Lu3Pd6AgAu2 in C2/m, #12 was studied in PET-OMat-S (machine-learned potential), where its average volume per atom equals 17.5 Å^3/atom.
Within HSE06 hybrid DFT, antiperovskite Co3InN is found to have an average volume per atom of 11.1 Å^3/atom.
Within r2SCAN meta-GGA, NaDyS2 in R-3m, #166 is found to have an average volume per atom of 22.6 Å^3/atom.
KLuO2 in R-3m, #166 was studied in DFT (PBEsol), where its average volume per atom equals 15.1 Å^3/atom.
Within DFT (PBEsol), SbAsN6 in R3 (+1% uniaxial strain along [11-20]) is found to have an average volume per atom of 11.7 Å^3/atom.
Within PET-OMat-S (machine-learned potential), Al2PN in P4/mmm is found to have an average volume per atom of 12.6 Å^3/atom.
Cu3Au3As2 in Fmmm, #69 was studied in optB88-vdW, where its average volume per atom equals 27.3 Å^3/atom.
Within r2SCAN meta-GGA, ZnInGaS3Te in P1 is found to have an average volume per atom of 25.3 Å^3/atom.